Simulation summary

Within PBEsol, orthorhombic HfSnO<sub>4</sub>(010) (Cmmm, no. 65) (d<sub>slab</sub> = 10.4 Å) (remark: doubtful: it includes the strain energy of another functional's geometry) is found to have a surface energy γ of 1.4 J/m2.